DFT results

Task: estimate the MEAM (force field) result for Co2Fe (space group P-3m1, #164).
Answer: volume 11.4 Å³/atom

Task: estimate the r²SCAN result for a neutral silicon-on-germanium antisite (SiGe) in GeO4Si (space group C222_1, #20) (24-atom cell, from the pure elements) (remark: doubtful).
Answer: defect formation energy -3.88 eV

Q: What does revPBE give for O5TiW (space group Pmn2_1, #31) (remark: doubtful: it includes the strain energy of another functional's geometry)?
A: The energy of formation is -2.37 eV/atom.

Q: What does HSE06@PBE give for the (111) surface plane of antifluorite Mg2Si (18.3 Å film)?
A: The ionization energy is 3.50 eV.

Task: estimate the PET-OMat-S (machine-learned potential) result for the (001) surface of ScGe (space group Cmcm) (5.6 Å film).
Answer: surface energy 1.20 J/m2

Task: estimate the MACE-MPA-0 (machine-learned potential) result for As2GaIn (space group Cm, #8).
Answer: volume 26.8 Å³/atom

Task: estimate the PBEsol result for barium on the sodium site (BaNa) in villiaumite (FNa) (1 in 16).
Answer: lattice constant a 4.792 Å, mean distance from the doped site to its 6 nearest neighbours 2.525 Å and change in volume per atom 10.68 %

Task: estimate the PBEsol result for Cs5RbCl6 (space group P-3m1).
Answer: lattice constant a 4.832 Å, lattice constant c 23.72 Å, density 3.333 g/cm³, mean distance to the nearest neighbour 3.410 Å and shortest distance between two atoms 3.317 Å

Q: What does PBE give for Sn substituting for Ga in LuGaAl2O6 (space group R3) (1 in 4)?
A: The lattice constant a is 5.103 Å, the lattice constant c is 13.99 Å, the mean distance from the doped site to its 6 nearest neighbours is 2.252 Å and the change in volume per atom is 3.078 %.

In experiments on AlP (zincblende, F-43m), the band gap is 2.45 eV (298 K, indirect).
Q: What does HSE06@PBE give for wurtzite AlP (space group P6_3mc, #186)?
A: The computed widest gap near the Fermi level is 2.671 eV and the computed gap between filled and empty levels is 2.671 eV.

Task: estimate the SevenNet-0 (machine-learned potential) result for Co2LaScTe2 (space group P-4m2, #115).
Answer: volume 21.2 Å³/atom

Task: estimate the PBE+D4 result for a slab cut parallel to the (10-10) plane of OZn (about 8 Å thick, with Te for the outermost O).
Answer: work function 3.27 eV

Q: What does WC give for the (001) surface plane of CaH4Rb2 (space group I4/mmm, #139) (21.9 Å film) (remark: doubtful: it includes the strain energy of another functional's geometry)?
A: The surface energy is 0.13 J/m2.

Q: What does PBEsol give for a neutral tantalum-on-niobium antisite (TaNb) in C2NbTa (space group R-3m, #166) (28-atom cell, from the pure elements)?
A: The defect formation energy is -0.11 eV.

Task: estimate the HSE06 result for a 2D form of Ge2S4SeSn2Te3 (remark: doubtful: this k-mesh is coarse for a metal).
Answer: work function 5.32 eV

Q: What does MACE-MPA-0+D3(BJ) (machine-learned potential) give for MoS4W (space group Cm, #8)?
A: The energy of formation is -0.98 eV/atom.

Q: What does PBE give for ilmenite-type ZnSnO3 (space group R-3)?
A: The elastic constant C44 is 18.75 GPa.

Task: estimate the HSE06 result for the (110) surface plane of N2ScY (space group P4/mmm, #123) (7.1 Å film).
Answer: ionization energy 3.71 eV

Task: estimate the LDA result for a slab cut parallel to the (11-20) plane of NTa (about 7 Å thick, with W for the outermost Ta).
Answer: density of states within about 0.2 eV of the Fermi level 0.477 states/eV per atom

Task: estimate the LDA result for BaCa8Sr (space group P4/m, #83).
Answer: density of states within about 0.2 eV of the Fermi level 1.199 states/eV per atom

Task: estimate the PBE result for the (010) surface plane of CGeO2Pt2 (space group Pc, #7) (5.4 Å film) (remark: doubtful: it includes the strain energy of another functional's geometry).
Answer: surface energy 0.28 J/m2

Task: estimate the PBE result for C4NbZr3 (space group R-3m, #166).
Answer: lattice constant a 3.286 Å and lattice constant c 32.25 Å

Task: estimate the PBEsol result for gallium on the germanium site (GaGe) in Ge3N8Si3 (space group P-6, #174) (1 in 6).
Answer: substitution energy 0.95 eV

Task: estimate the PBE+D3(BJ) result for a 2D form of Ga2SSe (space group R3m, #160) (3 layers) (remark: doubtful).
Answer: electron affinity 3.76 eV